GAM predicts that a neutral Mg vacancy (VMg) in MgScPd$_4$Sn$_2$ in R$\bar{3}$m, #166 (cell size N$_{atoms}$ = 32) has a density of states within about 0.4 eV of the Fermi energy of 0.476 states/eV per atom. PET-OMat-S (machine-learned potential) predicts that a neutral Si vacancy (VSi) (site 3 of 4) in ordered Sn$_{0.0625}$Si$_{0.4375}$Ge$_{0.5}$ in P$\bar{4}$2m, #111 (32-atom supercell, referenced to the pure elements) has a formation energy E$_f$ of 1.98 eV.